Computed values

crystal & symmetry & case & method & remark & result \\
\hline
monoclinic Pd2AsTe (010) & P21/c & film thickness 16.1 Å & r2SCAN & - & workfunction 5.06 eV \\
rhombohedral Nb2GaC (11-20) & R-3m & film thickness 4.7 Å & HSE06 & doubtful: it includes the strain energy of another functional's geometry & specific surface energy 2.51 J/m^2 \\
monoclinic ordered Hf0.5Ti0.5Te2 & P2/m & - & rVV10 & - & near-Fermi-level density of states (DOS, window half-width ≈ 0.2 eV) 0.413 states/eV per atom; G_VRH 19.46 GPa; VRH-averaged elastic modulus E 48.47 GPa; Poisson's ratio (Voigt–Reuss–Hill average) 0.246 \\
Ta2Mn7FeCd2 & Pm & - & HSE06 & doubtful: it includes the strain energy of another functional's geometry & enthalpy of formation 0.77 eV/atom \\